We ran HSE on an O atom (bonded to 2 Si at 1.60 Å with an angle of 134°; 3.0 Å from the defect's centre; 5.2 Å into the amorphous SiO2 from the interface) at interstitial H (charge -1; 6.0 Å into the amorphous SiO2 from the interface) in a stack of SiO2 on Si(111) (remark: one small model of the interface) and found that its q_O (IAO, ground state) is -0.92 e.
When an O atom (bonded to 2 Si at 1.61 to 1.70 Å with an angle of 129°; 1.6 Å from the defect's centre; 0.2 Å into the Si from the Si/SiO2 interface at the channel's lower face) at a Si dangling bond (backed by two Si and one O) (charge +1; 0.9 Å into the Si from the Si/SiO2 interface at the channel's lower face) in a stack of film of HfO2 on nitrided-SiO2/Si(001) is calculated with HSE (remark: one small model of the interface), the q_O (IAO, ground state) is -0.84 e.